We ran vdW-DF-cx on rhombohedral GeSb2S2Te2 [R3m, no. 160] (remark: doubtful: it includes the strain energy of another functional's geometry) and found that its formation energy per atom is -0.21 eV atom⁻¹. We ran PET-OMAD-S (machine-learned potential) on Ti6C5 [C2/m] and found that its lowest ω_opt(Γ) (< 0 if imaginary) is 266.2 cm⁻¹. We ran SevenNet-l3i5 (machine-learned potential) on tetragonal Be4HgTe5 [I-4m2, no. 119] (remark: without LO-TO splitting) and found that its highest optical phonon frequency at Γ is 462 cm⁻¹. When monoclinic ZnSn7O8 [Cm, no. 8] (+2% uniaxial strain along [100]) is calculated with rev-vdW-DF2, the distance from Sn to its farthest first-shell neighbor is 2.392 Å and the mean transverse normal strain is -0.466 %. When tetragonal Na4SSe [P4/mmm, no. 123] (+2% biaxial strain in the (001) plane) is calculated with GW (G₀W₀@PBE), the calculated direct band gap is 3.787 eV. When MgCd2Te3 [P63mc] is calculated with HSE06@PBE, the calculated direct band gap is 1.733 eV. When monoclinic Ti2ZrN3 [P2/m, no. 10] (-2.4% uniaxial strain along [010]) is calculated with DFT (PBEsol), the electronic density of states near the Fermi level (within about 0.4 eV) is 0.391 states/eV per atom, the strain energy is 7.928 meV atom⁻¹ and the axial stress under uniaxial loading (tensile positive) is -10.26 GPa. We ran DFT (PBE) on orthorhombic Ga2AgCo [Amm2, no. 38] and found that its atomic volume is 17.1 Å³/atom. We ran DFT-LDA on CaCuP [P63/mmc] (+3% uniaxial strain along [0001], other dimensions held) and found that its electronic density of states near the Fermi level (within about 0.2 eV) is 0.184 states/eV per atom. We ran DFT (PBEsol) on cubic Mo4ZrHf [F-43m, no. 216] (at 5 GPa) and found that its lattice parameter a is 7.456 Å, its D_calc is 10.47 g/cm³, its average nearest-neighbor distance is 2.788 Å, its shortest bond length from Zr to its first coordination sphere is 3.091 Å, its distance from Zr to its farthest first-shell neighbor is 3.228 Å and its dilatation ΔV/V is -2.286 %. We ran revPBE on tetragonal Bi4Au2YLa [P4mm, no. 99] (+1% uniaxial strain along [100]) and found that its electronic density of states near the Fermi level (within about 0.2 eV) is 0.398 states/eV per atom. We ran DFT (PBE) on Tl [P63/mmc] and found that its ρ0λ along c is 9.202 10⁻¹⁶ Ω m².